First-principles data

r²SCAN predicts that the cesium platinum oxide CsPt$_{3}$O$_{6}$ (Cmcm) has a net spin moment of 0.0 μ_B/atom.
r²SCAN+rVV10 predicts that CaO$_{5}$SiSn (C2/c) has a ρ$_{calc}$ of 4.57 g cm⁻³, an E$_{hull}$ (compound itself excluded from the hull) of -7 meV atom⁻¹ and an E$_{coh}$ of 5.91 eV per atom. As measured, it has a density of 4.3 g/cm³ (malayaite).
r²SCAN+U gives the europium iron oxide Eu$_{3}$FeO$_{6}$ (Cmc2$_{1}$) a G of 57 GPa and an elastic modulus (E) of 149 GPa.
r²SCAN gives alpha-Ga2O3 (R-3c) a ρ$_{calc}$ of 6.46 g cm⁻³, an E$_{hull}$ (compound itself excluded from the hull) of 18 meV atom⁻¹ and an E$_{coh}$ of 4.91 eV per atom. Experimentally, it has a density of 6.44 g/cm³ (corundum, calculated from unit cell). Experimentally, Ga2O3 (C2/m) has a cohesive energy of 4.94 eV per atom (heats of formation).
r²SCAN+rVV10 gives the (10-10) face of K6PdI4 (R-3c, #167) a surface formation energy of 0.2 J/m².
r²SCAN+U predicts that the magnesium nickel oxide MgNi$_{2}$O$_{4}$ (Pmma) has a ρ$_{calc}$ of 4.90 g cm⁻³ and an E$_{hull}$ (compound itself excluded from the hull) of 12 meV atom⁻¹.
HSE06 predicts that ZnGaAlSiAs4 (P-421m) has a ΔE$_{f}$ of -0.4 eV per atom.
r²SCAN+rVV10 predicts that the cesium indium fluoride CsInF$_{3}$ (Fm$\bar{3}$m) has an atomic volume of 20 Å^3/atom.
HSE06 gives the rubidium magnesium oxide Rb$_{2}$MgO$_{2}$ (Ibam) a computed electronic band gap of 3.9 eV.
r²SCAN predicts that As$_{3}$GeIr$_{6}$La (P$\bar{6}$m2) has a net spin moment of 0.0 μ_B/atom.
r²SCAN predicts that the strontium palladium selenide SrPdSe (Cmcm) has a ρ$_{calc}$ of 6.16 g cm⁻³ and an E$_{coh}$ of 4.14 eV per atom.
PBEsol predicts that Ge$_{2}$NaNb$_{2}$OZr$_{2}$ (P4/nmm) has a computed electronic band gap of 0.0 eV.
r²SCAN gives the (120) surface plane of strontium magnesium aluminum nitride SrMg$_{2}$Al$_{2}$N$_{4}$ (P4/m) a surface formation energy of 1.4 J/m².
r²SCAN predicts that the indium gallium phosphide InGa$_{2}$P$_{3}$ (Cc) has a computed electronic band gap of 1.8 eV.
r²SCAN predicts that the cerium bismuth thorium oxide Ce$_{8}$BiTh$_{3}$O$_{24}$ (P$\bar{3}$m1) (remark: the magnetic order is undecided) has a net spin moment of 0.0 μ_B/atom.
r²SCAN+rVV10 predicts that TlInSeS (R3m) has a G of 25 GPa and an elastic modulus (E) of 64 GPa.
r²SCANh predicts that MoIn26SnP26 (F-43m) has a ΔE$_{f}$ of -0.3 eV per atom.
r²SCAN predicts that the sodium titanium oxide Na$_{2}$Ti$_{5}$O$_{10}$ (P2/m) has a maximum magnetic moment on an individual atom of 0.32 μ_B, a magnetic polarization J of 0.00 T, an absolute spin polarisation at the Fermi level of 0.00 % and an energy change from FM to the most stable non-FM ordering of -10 meV per magnetic atom.
learned potential, on a structure that it relaxed and DFT didn't predicts that the (001) surface of ScAu2In (P4/mmm) (slab: large) has a hydrogen adsorption energy predicted by a machine-learning interatomic potential on a structure optimised by the potential rather than by DFT of -0.17 eV, a sulfur adsorption energy predicted by a machine-learning interatomic potential on a structure optimised by the potential rather than by DFT of -1.11 eV and a MLIP-predicted adsorption energy difference (H minus S) at the MLIP-optimized geometry without DFT reoptimization of 0.94 eV.
r²SCAN predicts that the gallium osmium oxide GaOsO$_{4}$ (C2/m) has a bulk modulus B$_{0}$ of 191 GPa.
PBEsol predicts that the (101) surface plane of Al$_{5}$GeP$_{4}$ (I$\bar{4}$) has a surface formation energy of 0.8 J/m².
r²SCAN gives the cadmium tin selenide CdSnSe$_{2}$ (R$\bar{3}$m) a G of 25 GPa and an elastic modulus (E) of 66 GPa.
r²SCAN predicts that YCu5S4 (R3m) has a computed electronic band gap of 0.5 eV.
r²SCAN predicts that Ac$_{2}$Ba$_{2}$O$_{9}$Si$_{2}$ (P2$_{1}$/c) has a ρ$_{calc}$ of 5.89 g cm⁻³, an E$_{hull}$ (compound itself excluded from the hull) of 37 meV atom⁻¹ and an E$_{coh}$ of 6.45 eV per atom.